Simulation summary

Crystal	Space group	Case	Functional	Remark	Result
CN	#187	-	GGA-PBEsol	-	volume 6 Å³ per atom
HFeOSe	#6	(010) in-plane biaxial strain of -3%	r²SCAN	doubtful: two programs disagree under PBEsol	lattice constant b 3.167 Å; longest distance from Fe to its first shell of neighbours 2.046 Å
Zn3Hg3S4Te2	P3m1	-	Stillinger-Weber (force field)	-	elastic constant C44 21.25 GPa; Poisson's ratio (Hill average) 0.367; longitudinal speed of sound in a polycrystal 4.175 km/s; transverse speed of sound in a polycrystal 1.915 km/s; elastic Debye temperature 220.3 K
Sr₂CuN₂O₈	#12	-	optPBE-vdW	-	largest spin moment on one atom 0.546 μB